formula; symmetry; system; functional; remark; work function [eV]; experimental value
(11-20) CoCu surface; #187; slab thickness = 8.6 Å; optB86b-vdW; -; 4.68; -
InGaSSe; -; neutral Ga vacancy in a sheet, 36-atom cell; vdW-DF-C09; doubtful; 5.65; -
HfNi; -; film, in (001) orientation,, approximately 10 Å thick, with Zr on the outermost Hf sites; GGA-PBE; -; 3.93; -
(11-20) NiCuIn surface; #156; slab thickness = 8.7 Å; DFT-LDA; -; 4.70; -
W₃NbSe₂Te₆; #6; atomically thin sheet, 1-layer; DFT-LDA; doubtful; 4.56; -
YPtCd; -; film, in (110) orientation,, approximately 8 Å thick, with Mg on the outermost Cd sites; GGA-PBEsol; -; 3.75; -
YCI; -; Y_I⁰ center in a sheet, 24-atom simulation cell; r²SCAN; doubtful; 4.44; -
YCd2; P6/mmm; (11-20) surface, 9.9 Å film; GGA-PBE; -; 4.00; -
(11-20) LiFeO₂ surface; #166; slab thickness = 5.6 Å; GGA-PBEsol; -; 4.39; -
nickeline (NiAs); #194; (10-10)-oriented surface, slab thickness = 6.3 Å; DFT-LDA; -; 5.20; -
(001) CoCu₃ surface; #63; slab thickness = 3.5 Å; GGA-PBE; -; 4.58; -
(110) rocksalt ScN surface; #225; slab thickness = 7.9 Å; AM05; -; 2.68; -
NbMo2; Fmmm; (100) surface, 6.3 Å film; DFT-LDA; -; 4.10; -
(101) LaMn₂Si₂ surface; #139; slab thickness = 7.5 Å; GGA-PBE; -; 4.36; -
(110) TiAgAl₂ surface; #123; slab thickness = 8.1 Å; GGA-PBEsol; -; 4.34; -
(100) RuNiSi₂ surface; #4; slab thickness = 4.6 Å; r²SCAN; -; 4.48; -
(001) TiCu₂ surface; #63; slab thickness = 8.7 Å; r²SCAN; -; 4.61; -
(100) YCu₂Ge₂ surface; #139; slab thickness = 6.0 Å; GGA-PBE; -; 4.14; -
GdYGe2; Amm2; (010) surface, 4.3 Å film; r²SCAN; -; 3.65; -
(001) B20 PtAl surface; -; slab thickness = 9.7 Å; PW91; -; 4.53; -
Bi₂Sb₂S₃Te₃; -; Ge_Sb center (site 1 of 2) in a sheet, site fraction 1/4; PW91; -; 5.37; -
cuprostibite (Cu₂Sb); -; (100)-oriented surface, slab thickness = 5.9 Å; vdW-DF2; -; 4.54; -
SnSTe; #156; atomically thin sheet, 2L; vdW-DF-cx; -; 5.53; -
(001) face-centered cubic Al surface; -; slab thickness = 10.1 Å; SCAN; -; 4.35; work function 4.41 eV (fcc, (001) face)
(111) CrAu₃ surface; #221; slab thickness = 9.3 Å; r²SCAN; -; 4.89; -
(100) D022-TiGa₃ surface; -; slab thickness = 5.6 Å; GGA-PBEsol; -; 4.38; -
(0001) WSiGe surface; #153; slab thickness = 11.1 Å; DFT-LDA; -; 4.64; -
ScCuSi; P-62m; (10-10) surface, 16.4 Å film; r²SCAN; -; 3.12; -
(001) orthorhombic PtSi surface; -; slab thickness = 8.9 Å; optB88-vdW; -; 4.95; PtSi (Pnma): work function 5.4 eV (300 K)
HfZrSn₂Se₈; -; atomically thin sheet; GGA-PBEsol; doubtful; 5.81; -
(001) Mn₂Fe₃ surface; #69; slab thickness = 9.9 Å; GGA-PBEsol; -; 5.04; -
Ta₂PdS₆; #12; atomically thin sheet, 1-layer; DFT-LDA; -; 5.81; -